Calculated properties

compound  symmetry  case  method  surface energy γ [J m-2]  expt.
cubic GaAs(110) slab  -  thickness t = 4.1 Å  PBE  0.44  surface energy 0.87 J/m² ((110) face, fracture energy, fracture experiments)
trigonal AlGaN2(11-20) slab  P3m1  thickness t = 6.3 Å  PET-MAD-S 1.6 (machine-learned potential)  2.16  -
tetragonal PdNiGe(100) slab  P4/nmm  thickness t = 3.6 Å  PBEsol  1.69  -
L12 Fe3Ge(111) slab  -  thickness t = 4.1 Å  PBEsol  1.87  -